DFT results

HfSnS2Se2, substitutional Cl on the S site in a sheet, 25% Cl-doped | WC (remark: doubtful) | E_vac − EF: 5.2 eV
elemental phosphorus, substitutional Zn in a sheet, 1 in every 32 substituted | LDA | E_vac − EF: 6.0 eV
monoclinic Fe2Co3 (001) surface (C2/m, no. 12), 11.9 Å slab | PBEsol | E_vac − EF: 4.4 eV
cubic NbNiSi (110) surface (F-43m, no. 216), 4.0 Å slab | r2SCAN | E_vac − EF: 4.4 eV
orthorhombic GeSi2C2Sn (100) surface (Imm2, no. 44), 7.8 Å slab | PBEsol | E_vac − EF: 4.6 eV
monoclinic HfTi5N6 (100) surface (C2/m, no. 12), 4.5 Å slab | LDA | E_vac − EF: 3.6 eV
rhombohedral Sn2SSe (11-20) surface (R-3m, no. 166), 6.2 Å slab | PBE | E_vac − EF: 4.3 eV
rhombohedral elemental antimony (11-20) surface, 13.1 Å slab | LDA | E_vac − EF: 4.6 eV [experimental value: Sb (rhombohedral, R-3m): work function = 4.55 eV]